We ran transition-state theory on ωB97M-V//r²SCAN+rVV10 on the reaction O-H* + Si3H8 → O-SiH(SiH3)2* + H2 on amorphous HfO2 with 6.7 OH per nm² (1.19 nm² cell, gas at 10 Pa) (remark: r2SCAN+rVV10 missed its lab check on sticking probabilities; one patch of a glass that a learned potential made) and found that its kB T² d ln k/dT for the reaction from the adsorbed state at 250 °C is 1.04 eV, its log10 of the rate constant from the adsorbed state in s⁻¹ at 250 °C is 1.0, its base-10 logarithm of the reverse rate coefficient in s⁻¹ at 250 °C is -5.5 and its base-10 logarithm of the reactive sticking coefficient, 250 °C is -8.6.
We ran transition-state theory on optB88-vdW//r²SCAN+rVV10 on bis(ethylcyclopentadienyl)ruthenium adsorbed on a full inhibitor layer of 2,2,6,6-tetramethyl-3,5-heptanedione (enol) (bound by Hthd → C11H19O2* + ½ H2; 1.7 per nm²), less one molecule per cell, on clean (100) surface of TiN (1.78 nm² supercell) (remark: not checked against measurements; with estimated vibrations) and found that its Arrhenius parameter Ea of molecular desorption at 250 °C is 1.45 eV, its lg(k_des/s⁻¹), molecular desorption, T = 150 °C is 1.0, its lg(k_des/s⁻¹), molecular desorption, T = 250 °C is 4.3 and its lg(k_des/s⁻¹), molecular desorption, T = 350 °C is 6.5.
When the reaction C4H11OSi* + H2 → SiMe3(OMe) + H* at a full inhibitor layer of methoxytrimethylsilane (bound by SiMe3(OMe) → SiC4H11O* + ½ H2; 2.5 per nm²) on bare ruthenium(0001) (1.57 nm² supercell) is calculated with RPBE//r²SCAN+rVV10 (remark: r2SCAN+rVV10 missed its lab check on layers' densities and losses; a barrierless path may exist; a higher saddle may lie on the way; some of the layer's molecules broke further as it was packed), the ΔE‡ relative to the separated reactants is 0.29 eV and the largest barrier from a minimum on the path itself is 0.80 eV.
When H2O adsorbed on a full inhibitor layer of butyltrihydroxysilane (bound by Si(nBu)(OH)3 + H* → SiC4H11O2* + H2O; 2.8 per nm²) on amorphous SiO2 with 4.1 OH per nm² (1.45 nm² cell) is calculated with rev-vdW-DF2//r²SCAN+rVV10 (remark: r2SCAN+rVV10 missed its lab check on layers' densities and losses; one patch of a glass that a learned potential made; the slab has a lower form), the molecular E_ads, negative for exothermic adsorption is -0.75 eV.